PBE predicts that the (0001) surface of C40 TaSi2 [P6422] (8.7 Å film) (remark: doubtful: it includes the strain energy of another functional's geometry) has a surface energy of 2.39 J/m². MACE-MPA-0 (machine-learned potential) predicts that the (001) surface plane of rocksalt silver(I) chloride [Fm-3m, No. 225] (t_film = 16.6 Å) has a surface energy of 0.14 J/m². RPBE gives the (100) surface plane of titanium aluminum arsenide (Ti2AlAs) [Imm2, No. 44] (t_film = 6.9 Å) (remark: doubtful: it includes the strain energy of another functional's geometry) a surface energy of 1.28 J/m². PET-OMat-S (machine-learned potential) predicts that the (0001) surface of MgCuO3 [R-3] (13.7 Å film) has a surface energy of 0.73 J/m². LDA predicts that the (110) surface plane of hafnium orthosilicate [F-43m, No. 216] (t_film = 11.7 Å) (remark: doubtful: it includes the strain energy of another functional's geometry) has a surface energy of 1.66 J/m². MS2 predicts that the (010) surface plane of RbBSe3 [P21/c, No. 14] (t_film = 12.3 Å) (remark: doubtful: it includes the strain energy of another functional's geometry) has a surface energy of 0.11 J/m². LDA predicts that the (010) surface plane of Zn3S2Se [Cc, No. 9] (t_film = 5.7 Å) has a surface energy of 0.63 J/m². LDA predicts that the (010) surface plane of magnesium zinc oxide (Mg4ZnO5) [Immm, No. 71] (t_film = 6.3 Å) (remark: doubtful: it includes the strain energy of another functional's geometry) has a surface energy of 1.20 J/m². r2SCAN predicts that the (100) surface plane of rutile stannic oxide [P42/mnm, No. 136] (t_film = 7.1 Å) (remark: doubtful: it includes the strain energy of another functional's geometry) has a surface energy of 1.48 J/m². PBEsol predicts that the (100) surface plane of CeZnSbO [P4/nmm, No. 129] (t_film = 8.2 Å) has a surface energy of 0.80 J/m². r2SCAN predicts that the (11-20) surface plane of gallium aluminum phosphide (Ga3Al2P5) [R3m, No. 160] (t_film = 7.7 Å) (remark: doubtful: it includes the strain energy of another functional's geometry) has a surface energy of 0.96 J/m². r2SCAN gives the (11-20) surface of ZrTiVN3 [P3m1] (7.6 Å film) a surface energy of 2.52 J/m².